Calculated properties

Formula; Space group; Theory; Incompressibility [GPa]; experiment
Bi₆O₅F₈; P1; r2SCAN meta-GGA; 62; -
rock-salt indium phosphide; Fm3̄m; r2SCAN meta-GGA; 85; bulk modulus = 130 GPa (6-coordinate, high-pressure phase)
BaCa₂Au₂; Cmc2₁; r2SCAN meta-GGA; 30; -
ScPdPtCu; I4̄m2; r2SCAN meta-GGA; 163; -
Ti₈O₁₃; R3̄; r²SCAN+U; 162; -
Ta2Co2AlSb; I-42d; r2SCAN meta-GGA; 184; -
VWCr₃; Cmcm; r2SCAN meta-GGA; 165; -
Cs₂CoO₃; Cmce; r²SCAN+U; 32; -
sarcopside-type nickel(II) phosphate; P2₁/c; r²SCAN+U; 113; -
Ta₄NiP; P4/mcc; r2SCAN meta-GGA; 235; -
Mn₂TiF₈; C2/m; r²SCAN+U; 68; -
BaRhCuZn; R3m; r2SCAN meta-GGA; 61; -
alpha-chromium(III) oxide; -; r²SCAN+U; 233; bulk modulus = 224 GPa (corundum)
SrAgSb; P6₃/mmc; r²SCAN+rVV10; 50; -
LiSnF₅; C2/c; r2SCAN meta-GGA; 20; -
C12H11ClN2O; P21; r²SCAN+rVV10; 11; -
HfTiP2; P-3m1; r2SCAN meta-GGA; 146; -
Ca₃Mg₄Ga₄; Immm; r2SCAN meta-GGA; 44; -
SrAg3O4; Pm-3n; r2SCAN meta-GGA; 129; -
monoclinic sodium hexafluoroferrate; -; r²SCAN+U; 53; -
6H-CaAlSi; P63/mmc; r2SCAN meta-GGA; 60; -
ZrMnAu₄; P4/mmm; r2SCAN meta-GGA; 143; -
lithium copper fluorosulfate; C2/c; r2SCAN meta-GGA; 62; -
Na4Ga3Ge3O12Br; P-43n; r2SCAN meta-GGA; 57; -